DFT results

r2SCAN+rVV10 predicts that Rb2GdTbS4 [P-3m1] has a ΔE to next VB (same spin) of 0.00 eV.
r2SCAN meta-GGA predicts that Cu2Na2O6Po [C2/m, no. 12] has a ΔE to next VB (same spin) of 0.02 eV.
r2SCAN+U gives CuMn5O16P4 [P21, no. 4] a ΔE to next VB (same spin) of 0.04 eV.
r2SCAN+rVV10 gives Ga4MgMnSe8 [C2, no. 5] a ΔE to next VB (same spin) of 0.05 eV.
r2SCAN+U predicts that epsilon-FeO(OH) [Pmn21] has a ΔE to next VB (same spin) of 0.63 eV.
r2SCAN meta-GGA gives AgF6Ru [R-3, no. 148] a ΔE to next VB (same spin) of 0.00 eV.
r2SCAN meta-GGA gives MnPdS4 [Imma, no. 74] a ΔE to next VB (same spin) of 0.11 eV.
r2SCAN+rVV10 gives MnTe2Zn [P-4m2, no. 115] a ΔE to next VB (same spin) of 0.00 eV.
r2SCAN+rVV10 gives MnSe4SnTl2 [I-42m, no. 121] a ΔE to next VB (same spin) of 0.30 eV.
r2SCAN meta-GGA gives Ag3BaF12Na4 [Im-3, no. 204] a ΔE to next VB (same spin) of 0.00 eV and a magnitude of the VBM offset between spin channels of 0.84 eV.
r2SCAN+U+rVV10 gives BrI2V [Amm2, no. 38] a ΔE to next VB (same spin) of 0.00 eV.
r2SCAN meta-GGA gives FePa2S6 [P21/c, no. 14] a ΔE to next VB (same spin) of 0.06 eV.
r2SCAN+rVV10 predicts that Cl6CsNaPa [P-31c, no. 163] has a ΔE to next VB (same spin) of 0.00 eV.
r2SCAN meta-GGA predicts that BaCu4O16SrV4 [I-42d, no. 122] has a ΔE to next VB (same spin) of 0.00 eV.
r2SCAN+rVV10 predicts that FrMnAs [P4/nmm] has a ΔE to next VB (same spin) of 0.00 eV.
r2SCAN+U+rVV10 predicts that VF4 [Pnnm] has a ΔE to next VB (same spin) of 0.00 eV.